Simulation summary

| Formula | Symmetry | Theory | Remark | Formation enthalpy [eV atom⁻¹] |
|---|---|---|---|---|
| SrCuSF | P4/nmm | DFT-LDA | doubtful: it includes the strain energy of another functional's geometry | -2.29 |
| rhombohedral intermetallic Mo₆Ru₇ | #166 | HSE06 hybrid DFT | - | 0.19 |